Computed values

* Cs3AgCl4 in Pm-3m: DFT-PBEsol average electron effective mass 0.42 m₀
* Pt4Ni4Ge3Si5 in Pm, monoclinic: MACE-MPA-0 (machine-learned potential) Hill shear modulus 61.38 GPa, aggregate Young's modulus Y (VRH) 162.3 GPa, VRH Poisson's ratio 0.322